DFT results

Task: estimate the DFT-PBEsol result for Zn diffusing interstitially in diamond cubic elemental silicon (path: the lowest for long-range travel, charge +2) (remark: the same calculation in r2SCAN missed its lab check).
Answer: migration volume (positive if pressure raises the barrier) 3.5 Å³, slope of the migration barrier with tensile biaxial strain in the (001) plane -25 meV/%, slope of the migration barrier with tensile strain under uniaxial stress along [110] (minimum over orientations) -19 meV/% and slope of the migration barrier with tensile strain under uniaxial stress along [110] (maximum over orientations) -5 meV/%

Q: What does transition-state theory on rev-vdW-DF2//r2SCAN+rVV10 give for the reaction [C2H3O2]* + HfCp(NMe2)3 → NMe2* + [C2H3O2]Hf(C5H5)(NMe2)2* (HfCp(NMe2)3 = (cyclopentadienyl)tris(dimethylamido)hafnium) at a full inhibitor layer of acetic acid (bound by AcOH → C2H3O2* + ½ H2; 6.7 per nm²) on clean (111) surface of copper (10 Pa gas pressure, 1.48 nm² cell) (remark: not checked against measurements; a surface atom is drawn up, over an unknown barrier; from a constrained structure, not a true saddle; the final products' energy is unknown; with estimated vibrations)?
A: The log10 of the net rate per site in s⁻¹, ignoring competing reactions (150 °C) is -27.9, the log10 of the net rate per site in s⁻¹, ignoring competing reactions (250 °C) is -23.1 and the log10 of the net rate per site in s⁻¹, ignoring competing reactions (350 °C) is -19.7.

Q: What does detailed balance with unit sticking on rev-vdW-DF2 give for SiF3I adsorbed on Si/Ti-terminated C54-TiSi2(131) (axes a < b < c) (remark: this method missed its lab check on binding energies)?
A: The log10 of the desorption rate constant in s⁻¹ (200 °C) is 7.6, the log10 of the desorption rate constant in s⁻¹ (300 °C) is 9.0 and the log10 of the desorption rate constant in s⁻¹ (400 °C) is 10.0.

Task: estimate the r2SCAN+rVV10 result for an individual ruthenium adatom on a two-monolayer pseudomorphic palladium film on W(110) (remark: this method missed its lab check on metal adatoms; the adatom is metastable, as it's lower once it enters or rearranges the surface; the added element's arrangement is assumed).
Answer: adsorption energy from the free atom (negative if bound) -4.568 eV